Task: estimate the PET-OMat-S (machine-learned potential) result for MnCo₇ [I4/mmm, tetragonal].
Answer: elastic constant C44 119.9 GPa, Poisson's ratio (Hill average) 0.367, longitudinal speed of sound in a polycrystal 5.209 km/s, transverse speed of sound in a polycrystal 2.386 km/s and elastic Debye temperature 357.5 K

Task: estimate the r²SCAN result for Mg₂Ir₄InGe₃ [P4̄m2, tetragonal].
Answer: formation energy -0.33 eV per atom

Q: What does r²SCAN give for K₃SbO₄ [P4̄3n, cubic] (-4.5% biaxial (001) strain at constant perpendicular cell length)?
A: The mean in-plane stress, positive in tension is -5.029 GPa.

Task: estimate the HSE06 result for TaSiP [P4/nmm, tetragonal].
Answer: calculated band gap 0.00 eV

Task: estimate the N12 result for ordered SnS₀.₂Te₀.₈ [Imm2, orthorhombic] (biaxially strained by -1.5% in the (100) plane).
Answer: energy relative to the unstrained cell 3.326 meV/atom and mean in-plane stress, positive in tension -1.106 GPa

Q: What does PBEsol give for Pd₅ZnBi [P4/mmm, tetragonal] (biaxially strained by +2% in the (001) plane)?
A: The volume is 16.9 Å³ per atom.

Task: estimate the LDA result for BiO₂ [C2/c, monoclinic].
Answer: elastic Debye temperature 328.1 K

Q: What does r2SCAN+D3(BJ) give for Hf₃SSeTe₄ [P3m1, trigonal] (at 6 GPa)?
A: The density of states within about 0.2 eV of the Fermi level is 0.213 states/eV per atom.